Q: What does HSE give for an Al-for-Si substitution adjacent to Si on the C site in 4H-CSi (lowest-energy structure taken separately for each charge) (remark: not checked against measurements)?
A: The relaxation volume ΔV_rel of the +1 charge state, Fermi energy at the valence band edge is 14.8 Å3, the V_rel (q = +1, E_F = CBM) is 15.2 Å3, the sensitivity of the defect formation energy to biaxial tensile strain in the (001) plane, charge state +1, electron chemical potential at the VBM is -649 meV/% and the formation energy change per unit tensile strain under [100] uniaxial stress, q = +1, E_F at the valence band maximum is -257 meV/%.

Q: What does HSE give for a Fe-for-Ga substitution adjacent to a Zr-for-Ga substitution in beta-Ga2O3 (lowest-energy structure taken separately for each charge) (remark: not checked against measurements)?
A: The relaxation volume ΔV_rel of the +1 charge state, Fermi energy at the valence band edge is 10.1 Å3 and the V_rel (q = +1, E_F = CBM) is 17.5 Å3.